| compound | case | theory | remark | result |
|---|---|---|---|---|
| gas-phase oxidative addition RhCp + HF → RhHCpF | - | CCSD(T)//ωB97X-D3(BJ) | the same calculation in ωB97M-V missed its lab check on transition metals' reaction enthalpies | ΔH_r(T = 298 K) -123.2 kJ/mol |
| reaction of SiHCl2F with HF to form SiCl2F2 and H2 in the gas phase | - | PBE0-D3(BJ)//ωB97X-D3(BJ) | - | ΔH_r(T = 298 K) -123.0 kJ/mol |
| the gas-phase ligand exchange Co(tmeda)Cl2 + SiH3N(CH3)2 → Co(N(CH3)2)(tmeda)Cl + SiH3Cl | tmeda: tetramethylethylenediamine | PW6B95-D3(BJ)//ωB97X-D3(BJ) | not checked against measurements | ΔH_r(T = 298 K) 89.7 kJ/mol |
| WOF4 + BCl3 → WOClF3 + BCl2F (gas-phase ligand exchange) | - | CCSD(T)//ωB97X-D3(BJ) | not checked against measurements | ΔH_r(T = 298 K) -36.0 kJ/mol |
| reaction of WHBr4 with H2 to form WH2Br3 and HBr in the gas phase | - | r2SCAN-D4//ωB97X-D3(BJ) | the same calculation in ωB97M-V missed its lab check on transition metals' reaction enthalpies; strong spin-orbit coupling is left out | ΔH_r(T = 298 K) 83.1 kJ/mol |
| reaction of Si(CH3)2(OH)2 with H2O to form Si(CH3)(OH)3 and CH4 in the gas phase | - | PBE0-D3(BJ)//ωB97X-D3(BJ) | - | ΔH_r(T = 298 K) -108.6 kJ/mol |
| bimolecular gas-phase insertion step SiF2 + ReCl5 → Re(SiClF2)Cl4 | - | CCSD(T)//ωB97X-D3(BJ) | the same calculation in ωB97M-V missed its lab check on transition metals' reaction enthalpies; strong spin-orbit coupling is left out | ΔH_r(T = 298 K) -197.6 kJ/mol |
| reaction of Ga(C2H5)2Cl with HCl to form Ga(C2H5)Cl2 and C2H6 in the gas phase | - | ωB97M-V//ωB97X-D3(BJ) | - | ΔH_r(T = 298 K) -128.9 kJ/mol; Gibbs free energy of the products relative to the reactants at 100 °C and 1 bar -133.2 kJ/mol; Gibbs free energy of the products relative to the reactants at 200 °C and 1 bar -134.4 kJ/mol; Gibbs free energy of the products relative to the reactants at 300 °C and 1 bar -135.4 kJ/mol; Gibbs free energy of the products relative to the reactants at 400 °C and 1 bar -136.4 kJ/mol |